First-principles data

Calculations on a neutral Na vacancy defect (Vac_Na) (3-fold site) in HMgNa3O8P2 (#2) (45 atoms per supercell) with r2SCAN meta-GGA yield a mean radial shift ⟨Δr⟩ of the defect's first neighbours (negative if inward) of 0.033 Å and a largest host-atom relaxation distance of 0.354 Å.